Computed values

amorphous Ga-Zn oxide (Ga:Zn = 1:1), Ga atom (bonded to 4 O; 3.36 Å from the defect) at an O vacancy holding two H (charge +2; as one H on metal and a hydroxyl; the missing O was bonded to 2 Ga and 1 Zn; nearest metals Ga at 1.7 Å, Ga at 1.9 Å, Zn at 2.3 Å, Zn at 2.7 Å and Ga at 3.4 Å) / DFT (r2SCAN) (remark: such values missed their lab check; a learned potential made the glass) / quadrupole coupling C_Q of ⁷¹Ga: 23.9 MHz / field-gradient asymmetry η: 0.41
amorphous In-Ga-Zn oxide (In:Ga:Zn = 1:4:1), Ga atom (bonded to 6 O at 1.96 to 2.07 Å), defect-free, quenched sample 5 / HSE06 on r²SCAN geometries (remark: such values missed their lab check; a learned potential made the glass; the sign means little, as η is near 1) / quadrupole coupling C_Q of ⁷¹Ga: -8.7 MHz